{"formula": "orthorhombic ZnIn2Se4", "sg": "Aem2, orthorhombic", "case": "biaxially strained by -1.2% in the (001) plane", "xc": "PBEsol", "E_strained − E_unstrained [meV atom⁻¹]": 1.352, "average in-plane stress (tensile positive) [GPa]": -0.654}
{"formula": "CoRu", "sg": "P4/nmm", "xc": "PET-OMat-S (machine-learned potential)", "lowest optical phonon frequency at Γ (imaginary shown as negative) [cm^-1]": 145.7}
{"formula": "Ga5AlN4As2", "sg": "P3m1", "xc": "r²SCAN", "average volume per atom [Å³/atom]": 15}
{"formula": "monoclinic Hf3Ta5Si8", "sg": "Pm, monoclinic", "xc": "PBE", "density [g/cm³]": 10.74, "avg. NN distance rNN [angstrom]": 2.533, "lattice parameter a [angstrom]": 6.647, "lattice parameter b [angstrom]": 3.803, "unit cell dimension c [angstrom]": 10.18, "∠(a, c) of the conventional cell [deg]": 90.35}